Formula & Space group & Functional & Result \\
\hline
cubic Bi4Cu3O12Sr & Im-3 & r²SCAN & volume 13.4 Å³/atom \\
phosgenite-type lead bromocarbonate & - & r²SCAN & m_h* (ab plane) 2.7 mₑ; m*_h,∥c 0.46 mₑ \\